Simulation summary

| Formula | Space group | Theory | ⟨dNN⟩ (Fe site, 12-fold coordination) [Å] |
|---|---|---|---|
| Co3FeNi4 | Cm | GGA-PBEsol | 2.460 |